Simulation summary

| Crystal | Space group | Case | Functional | Remark | Result |
|---|---|---|---|---|---|
| MnRh2WO8 | Cmmm | -2.4% biaxial strain in the (100) plane | PBEsol+DMFT | - | largest paramagnetic-state d-shell local moment at long times 2.968 μ_B; largest unscreened (instantaneous) d-shell local moment 3.144 μ_B |
| Nd2MnIr4As3 | P-4m2 | - | PBEsol+DMFT | - | largest paramagnetic-state d-shell local moment at long times 2.974 μ_B; largest unscreened (instantaneous) d-shell local moment 3.261 μ_B |
| Y2CoPt3Si4 | P-4m2 | - | PBEsol+DMFT | - | largest paramagnetic-state d-shell local moment at long times 0.551 μ_B; largest unscreened (instantaneous) d-shell local moment 1.468 μ_B; ratio of the quasiparticle effective mass to the band mass 1.583 |
| ScTi2Cr3 | P4/mmm | - | PBEsol+DMFT | - | largest paramagnetic-state d-shell local moment at long times 2.616 μ_B; largest unscreened (instantaneous) d-shell local moment 3.094 μ_B |
| TaMnNiRh | I-4m2 | +0.75% uniaxial strain along [001] | PBEsol+DMFT | - | largest paramagnetic-state d-shell local moment at long times 2.518 μ_B; largest unscreened (instantaneous) d-shell local moment 2.962 μ_B |
| Ta2W2Co | I4/mmm | on the lattice of Ta2W2Ru | PBEsol+DMFT | - | largest paramagnetic-state d-shell local moment at long times 0.851 μ_B; largest unscreened (instantaneous) d-shell local moment 1.618 μ_B; ratio of the quasiparticle effective mass to the band mass 1.813 |
| MnGeO2 | Cmc21 | -2% biaxial strain in the (010) plane | PBEsol+DMFT | - | largest paramagnetic-state d-shell local moment at long times 4.757 μ_B; largest unscreened (instantaneous) d-shell local moment 4.783 μ_B |
| Mn4N3 | I4/mmm | - | PBEsol+DMFT | - | largest paramagnetic-state d-shell local moment at long times 2.904 μ_B; largest unscreened (instantaneous) d-shell local moment 3.240 μ_B |
| CaCoF5 | C2/m | -3% biaxial strain in the (001) plane | PBEsol+DMFT | - | largest paramagnetic-state d-shell local moment at long times 3.791 μ_B; largest unscreened (instantaneous) d-shell local moment 3.815 μ_B |
| CrV3P4 | Pm | - | PBEsol+DMFT | - | largest paramagnetic-state d-shell local moment at long times 0.320 μ_B; largest unscreened (instantaneous) d-shell local moment 1.987 μ_B; ratio of the quasiparticle effective mass to the band mass 1.333 |
| MnFe6Pt | Pmm2 | on the lattice of MnFe6Ni | PBEsol+DMFT | - | largest paramagnetic-state d-shell local moment at long times 3.068 μ_B; largest unscreened (instantaneous) d-shell local moment 3.353 μ_B |
| TaCo6Cu | P4/mmm | +1% uniaxial strain along [001] | PBEsol+DMFT | - | largest paramagnetic-state d-shell local moment at long times 0.915 μ_B; largest unscreened (instantaneous) d-shell local moment 1.629 μ_B; ratio of the quasiparticle effective mass to the band mass 2.079 |
| Ba2CoO2Cl2 | I4/mmm | - | PBEsol+DMFT | - | largest paramagnetic-state d-shell local moment at long times 2.880 μ_B; largest unscreened (instantaneous) d-shell local moment 2.906 μ_B |
| NiAlSn | I4mm | - | PBEsol+DMFT | - | largest paramagnetic-state d-shell local moment at long times 0.019 μ_B; largest unscreened (instantaneous) d-shell local moment 0.928 μ_B; ratio of the quasiparticle effective mass to the band mass 1.100 |
| Zn7CuO8 | P4/mmm | +2% biaxial strain in the (110) plane, other dimensions held | PBEsol+DMFT | - | largest paramagnetic-state d-shell local moment at long times 0.929 μ_B; largest unscreened (instantaneous) d-shell local moment 0.966 μ_B |
| CaMg3La2Ni4 | C222 | - | PBEsol+DMFT | - | largest paramagnetic-state d-shell local moment at long times 0.050 μ_B; largest unscreened (instantaneous) d-shell local moment 0.943 μ_B; ratio of the quasiparticle effective mass to the band mass 1.177 |
| Fe6C3N2 | R-3m | at 6 GPa | PBEsol+DMFT | - | largest paramagnetic-state d-shell local moment at long times 0.475 μ_B; largest unscreened (instantaneous) d-shell local moment 1.896 μ_B; ratio of the quasiparticle effective mass to the band mass 1.550 |
| V2ReS6 | Cm | +0.75% uniaxial strain along [010] | PBEsol+DMFT | - | largest paramagnetic-state d-shell local moment at long times 0.174 μ_B; largest unscreened (instantaneous) d-shell local moment 1.786 μ_B; ratio of the quasiparticle effective mass to the band mass 1.161 |
| ZnV2Se4 | C2/m | +1.5% biaxial strain in the (001) plane | PBEsol+DMFT | - | largest paramagnetic-state d-shell local moment at long times 1.001 μ_B; largest unscreened (instantaneous) d-shell local moment 2.074 μ_B; ratio of the quasiparticle effective mass to the band mass 2.133 |
| FeCo2InN | P4/mmm | - | PBEsol+DMFT | - | largest paramagnetic-state d-shell local moment at long times 1.516 μ_B; largest unscreened (instantaneous) d-shell local moment 2.165 μ_B; ratio of the quasiparticle effective mass to the band mass 2.735 |
| Ni2InSn | Ama2 | at 4 GPa | PBEsol+DMFT | - | largest paramagnetic-state d-shell local moment at long times 0.057 μ_B; largest unscreened (instantaneous) d-shell local moment 0.949 μ_B; ratio of the quasiparticle effective mass to the band mass 1.280 |
| Mn2FePd6 | Fmmm | - | PBEsol+DMFT | not the ground state | largest paramagnetic-state d-shell local moment at long times 3.942 μ_B; largest unscreened (instantaneous) d-shell local moment 4.038 μ_B |
| Ti2NbCo3 | Amm2 | at 10 GPa | PBEsol+DMFT | - | largest paramagnetic-state d-shell local moment at long times 0.399 μ_B; largest unscreened (instantaneous) d-shell local moment 1.744 μ_B; ratio of the quasiparticle effective mass to the band mass 1.534 |
| Co7Sn | Fm-3m | +0.8% uniaxial strain along [110] | PBEsol+DMFT | - | largest paramagnetic-state d-shell local moment at long times 0.913 μ_B; largest unscreened (instantaneous) d-shell local moment 1.694 μ_B; ratio of the quasiparticle effective mass to the band mass 2.122 |